RbGaC2O6 (R-3)
functional: GGA-PBEsol
remark: doubtful
hole effective mass (harmonic mean over directions): 4.277 m_0

Al2B2PAs3 (Cm)
functional: r²SCAN
hole effective mass (harmonic mean over directions): 0.297 m_0
highest Gamma-point phonon wavenumber of the calculated cell: 637.4 cm⁻¹

HgGa2Se2 (R-3m)
functional: DFT-LDA
hole effective mass (harmonic mean over directions): 0.159 m_0

PtPd3Ti4Ge4 (No. 215)
functional: BEEF-vdW
hole effective mass (harmonic mean over directions): 0.818 m_0
G_Hill: 45.30 GPa
modulus of elasticity (Hill average): 121.6 GPa
highest Gamma-point phonon wavenumber of the calculated cell: 258.5 cm⁻¹
enthalpy of mixing ΔH_mix from the F-43m end members TiPtGe and TiPdGe: 0.818 meV per atom
ν_H: 0.342